Calculated properties

formula	symmetry	case	method	remark	result
alpha-quartz SiO2	P3221	Al on Si's site next to interstitial Na, charge 0, C1 symmetry, atom: the defect's Al, with 4 O as neighbours	HSE06 at r²SCAN's lattice	-	largest wavenumber from the one-atom partial Hessian (rest of the lattice frozen) 630 cm⁻¹
low-density amorphous structure of InGaZnO₄ at 5.53 grams per cubic centimetre	-	Ga atom (bonded to 4 O; 3.50 Å from the defect) at interstitial H (charge -1; as a hydroxyl; nearest metals Ga at 2.4 Å, Zn at 2.5 Å, Zn at 2.5 Å, Zn at 2.9 Å and Ga at 3.1 Å)	r2SCAN	such values missed their lab check; a learned potential made the glass; it may ionize in a larger cell; metals trap two of the electrons, and in HSE06 such forms are almost never as stable as charge +1; includes a lasting rearrangement of the glass	⁷¹Ga NMR quadrupolar coupling parameter C_Q 15.9 MHz; EFG asymmetry parameter η 0.76